DFT results

rev-vdW-DF2 run on elementary step RhCl(PF3)2* + Si* ⟶ Rh(PF3)2* + SiCl* on Si-precovered Rh(111) at 10.2 Si per nm², periodic surface cell of 1.57 square nanometres (remark: this method missed its lab check on clean surfaces' barriers; the clean surface's value is doubtful; the barrier may be too low, as DFT didn't follow the whole path; the clean surface's cell may differ in width) finished: ΔEa,app (covered − clean), with gas-phase reference states = 0.45 eV
r²SCAN run on fluorine substituting for oxygen in amorphous InGaZnO4, O site originally coordinated by Ga (1.84 Å), Zn (1.96 Å) and In (2.19 Å), EF at the CBM, referenced to ½F2 and ½O2 (remark: a learned potential made the glass; not checked against measurements; one site in one model; in a larger cell the conduction band may take its electrons) finished: E^f (q = -1) = 1.53 eV
HSE06 run on Cr_Mo with an adjacent Se vacancy in freestanding single-layer 2H-MoSe2 (remark: a hybrid suits the metal reservoir poorly; not checked against measurements) finished: formation energy when neutral (from bcc Cr, bcc Mo and solid Se) = 3.83 eV
r²SCAN+rVV10 run on otherwise clean Si(001)-2×1 with one Ge atom at the nearest like top-layer site not bonded to the site, reaction BH2* → BH* + H* (decomposition of an adsorbed fragment; the group's H moves to a surface Si atom that is three or more bonds from its site, and its B atom bonds to a surface Si atom that is two bonds from its site) at the two atoms of one dimer (Si-BH2 and Si-H), 2.36 nm² simulation cell (remark: a bare dimer is flat rather than buckled in some state; a structure isn't fully relaxed; the surface rearranged as it relaxed) finished: ΔE_ZPE of activation = -0.12 eV